{"formula": "cubic BaTaO3", "sg": "Pm-3m, No. 221", "xc": "PBE", "electronic DOS in a window of about ±0.4 eV centered on the Fermi energy [states/eV per atom]": 0.246}
{"formula": "tetragonal LaCo2Ge2", "sg": "I4/mmm, No. 139", "case": "Bi_Ge center, 25% Bi doping", "xc": "PBE", "electronic DOS in a window of about ±0.4 eV centered on the Fermi energy [states/eV per atom]": 0.820, "spin polarization near the Fermi level [%]": -5.10, "net spin magnetic moment per cell [μB]": 3.333, "largest single-site spin moment (m_max) [μB]": 0.798}
{"formula": "tetragonal Zr2Ir", "sg": "I4/mcm, No. 140", "case": "Hf_Zr center, substituted fraction x = 1/16", "xc": "PBEsol", "electronic DOS in a window of about ±0.4 eV centered on the Fermi energy [states/eV per atom]": 1.125}
{"formula": "Ti4C3N", "sg": "Pm-3m", "case": "neutral N-on-C antisite, 32-atom cell", "xc": "PBE", "electronic DOS in a window of about ±0.4 eV centered on the Fermi energy [states/eV per atom]": 0.252}
{"formula": "rhombohedral Cu2Al3", "sg": "R-3m, No. 166", "xc": "PW91", "electronic DOS in a window of about ±0.4 eV centered on the Fermi energy [states/eV per atom]": 0.325}
{"formula": "cubic Ga4As3N", "sg": "P-43m, No. 215", "xc": "AM05", "remark": "doubtful", "electronic DOS in a window of about ±0.4 eV centered on the Fermi energy [states/eV per atom]": 0.099}
{"formula": "monoclinic ordered Hf0.25Zr0.25Ti0.5Si2", "sg": "Cm, No. 8", "case": "Sb_Si center (site 5 of 6), substituted fraction x = 1/16", "xc": "r2SCAN", "electronic DOS in a window of about ±0.4 eV centered on the Fermi energy [states/eV per atom]": 0.317}
{"formula": "tetragonal Mg6HgSn", "sg": "P4/mmm, No. 123", "case": "neutral Hg_Sn center, 32-atom supercell", "xc": "PBE", "electronic DOS in a window of about ±0.4 eV centered on the Fermi energy [states/eV per atom]": 0.395}
{"formula": "tetragonal TiN", "sg": "I4/mmm, No. 139", "xc": "PBE", "electronic DOS in a window of about ±0.4 eV centered on the Fermi energy [states/eV per atom]": 0.407}
{"formula": "CsCl-type CaTl", "case": "Hf_Ca center, 12.5% Hf doping", "xc": "PBEsol", "remark": "doubtful", "electronic DOS in a window of about ±0.4 eV centered on the Fermi energy [states/eV per atom]": 0.566}
{"formula": "LaIrSi3", "sg": "I4mm", "case": "Ag substituting for Ir, 1 in 5", "xc": "r2SCAN", "electronic DOS in a window of about ±0.4 eV centered on the Fermi energy [states/eV per atom]": 0.308}
{"formula": "trigonal ScAgGe", "sg": "P31m, No. 157", "xc": "LDA", "electronic DOS in a window of about ±0.4 eV centered on the Fermi energy [states/eV per atom]": 0.269}
{"formula": "monoclinic Ta2Se3S2", "sg": "C2/m, No. 12", "xc": "PBE+D3(BJ)", "electronic DOS in a window of about ±0.4 eV centered on the Fermi energy [states/eV per atom]": 0.294}
{"formula": "Cr5Te8", "sg": "C2/m", "case": "Mn substituting for Cr (7-fold site), 1 in 10", "xc": "LDA", "remark": "doubtful", "electronic DOS in a window of about ±0.4 eV centered on the Fermi energy [states/eV per atom]": 0.554}
{"formula": "monoclinic FeCoNi2", "sg": "Cm, No. 8", "xc": "AM05", "electronic DOS in a window of about ±0.4 eV centered on the Fermi energy [states/eV per atom]": 1.276, "spin polarization near the Fermi level [%]": -46.47, "largest single-site spin moment (m_max) [μB]": 2.352}
{"formula": "tetragonal MgCuAs", "sg": "P4/nmm, No. 129", "case": "Be_Cu center, substituted fraction x = 1/8", "xc": "vdW-DF-cx", "electronic DOS in a window of about ±0.4 eV centered on the Fermi energy [states/eV per atom]": 0.136}
{"formula": "monoclinic TiTa4VC4", "sg": "C2/m, No. 12", "case": "Mo_Ta center (site 1 of 2), 25% Mo doping", "xc": "PBE", "electronic DOS in a window of about ±0.4 eV centered on the Fermi energy [states/eV per atom]": 0.381}
{"formula": "monoclinic Si6GeCSn4", "sg": "C2, No. 5", "xc": "r2SCAN", "electronic DOS in a window of about ±0.4 eV centered on the Fermi energy [states/eV per atom]": 0.069}
{"formula": "trigonal ordered Ge0.5SiSn0.5C", "sg": "P3m1, No. 156", "xc": "AM05", "electronic DOS in a window of about ±0.4 eV centered on the Fermi energy [states/eV per atom]": 0.111}
{"formula": "monoclinic TiWN2", "sg": "Cm, No. 8", "case": "neutral Va_Ti center (site 1 of 2), 24-atom supercell", "xc": "PBE", "remark": "doubtful", "electronic DOS in a window of about ±0.4 eV centered on the Fermi energy [states/eV per atom]": 0.250}
{"formula": "tetragonal Fe6AlAsN2", "sg": "I-42m, No. 121", "xc": "r2SCAN", "electronic DOS in a window of about ±0.4 eV centered on the Fermi energy [states/eV per atom]": 0.698, "spin polarization near the Fermi level [%]": -44.26, "largest single-site spin moment (m_max) [μB]": 2.003}
{"formula": "TaWSe4", "sg": "P-3m1", "xc": "r²SCAN+D3(BJ)", "electronic DOS in a window of about ±0.4 eV centered on the Fermi energy [states/eV per atom]": 0.341}
{"formula": "cubic SrLa2In", "sg": "Fm-3m, No. 225", "xc": "RPBE", "electronic DOS in a window of about ±0.4 eV centered on the Fermi energy [states/eV per atom]": 1.146, "elastic constant C11 [GPa]": 29.77, "elastic constant C12 [GPa]": 30.11, "elastic constant C44 [GPa]": 24.05, "maximum phonon frequency at Γ (simulation cell) [cm^-1]": 112.0}
{"formula": "MoTe2", "sg": "P21/m", "case": "Se substituting for Te (site 3 of 4), 1 in 16", "xc": "PBE+D3(BJ)", "electronic DOS in a window of about ±0.4 eV centered on the Fermi energy [states/eV per atom]": 0.364}
{"formula": "hexagonal TaV4WC6", "sg": "P-6, No. 174", "xc": "PBEsol", "electronic DOS in a window of about ±0.4 eV centered on the Fermi energy [states/eV per atom]": 0.847, "ΔE_mix vs. P-62c V2WC3 and P-62c TaV2C3 [meV/atom]": 2.418}
{"formula": "hexagonal WP", "sg": "P-6m2, No. 187", "xc": "WC", "electronic DOS in a window of about ±0.4 eV centered on the Fermi energy [states/eV per atom]": 0.385}
{"formula": "HfZrTi2Si3Ge", "sg": "Pm", "xc": "SCAN", "electronic DOS in a window of about ±0.4 eV centered on the Fermi energy [states/eV per atom]": 0.342}
{"formula": "tetragonal MnFeNi6", "sg": "P4/mmm, No. 123", "case": "Li_Ni center (next to 4 Mn and 8 Ni), 16.7% Li doping, -2% biaxial strain in the (001) plane", "xc": "PBE", "electronic DOS in a window of about ±0.4 eV centered on the Fermi energy [states/eV per atom]": 0.769, "spin polarization near the Fermi level [%]": -24.93, "net spin magnetic moment per cell [μB]": 9.079, "largest single-site spin moment (m_max) [μB]": 3.320}
{"formula": "HfZr4TiN6", "sg": "Cm", "xc": "r²SCAN+SOC", "electronic DOS in a window of about ±0.4 eV centered on the Fermi energy [states/eV per atom]": 0.283}
{"formula": "1T-PtSe2", "sg": "P-3m1, No. 164", "case": "P_Se center, (0001)-oriented, in-plane biaxial strain of -1.5%, 1 of 18 sites doped", "xc": "PBE+D3(BJ)", "remark": "doubtful: the average over energy may be far from the value at the Fermi level itself, and can even change the other way", "electronic DOS in a window of about ±0.4 eV centered on the Fermi energy [states/eV per atom]": 0.252}
{"formula": "rhombohedral Si4CGe3", "sg": "R3m, No. 160", "xc": "LDA", "electronic DOS in a window of about ±0.4 eV centered on the Fermi energy [states/eV per atom]": 0.099}
{"formula": "Ti2TaNi2PdGe3", "sg": "Amm2", "xc": "LDA", "electronic DOS in a window of about ±0.4 eV centered on the Fermi energy [states/eV per atom]": 0.641}